DFT results

When ordered Si0.5Ge0.5 (space group P-4m2) (+0.5% biaxial strain in the (100) plane) is calculated with r²SCAN, the 50th-percentile optical transition energy is 3.946 eV, the elastic strain energy is 0.560 meV atom⁻¹ and the mean biaxial stress (tension positive) is 0.965 GPa.
When Y2ZrIr3 (space group P4/mmm) is calculated with r²SCAN, the mass density is 12.12 g/cm^3, the nearest-neighbor distance averaged over all atoms is 2.873 Å, the a-axis length is 3.283 Å, the c is 10.75 Å and the avg. NN distance at the Zr site (8 neighbors) is 2.808 Å.
When Ti4IrZn3 (space group Pmmm) is calculated with r²SCAN (remark: doubtful: it relaxed to a cell whose proportions differ from the given one's by over 8%), the bulk modulus B is 147 GPa.
We ran r²SCAN on WMnGaC (space group P-6m2) (remark: doubtful) and found that its cell volume per atom is 12.4 Å³/atom.